Calculated properties

According to r2SCAN ΔSCF on r2SCAN+rVV10 geometries, a Ti atom (bonded to 4 Cl, and to O of the surface) of intact adsorbed TiCl4 on hydroxylated monoclinic HfO2 (-111) facet with 2.3 terminal OH and 2.3 μ-OH groups per nm² (θ = 0.76 nm⁻²) (remark: not checked against measurements; a bond of the surface opens; less sure for a transition metal in a compound) has an initial-state part of the Ti 2p3/2 shift (relative to Ti bonded to 4 Cl in gaseous TiCl4) of -0.42 eV.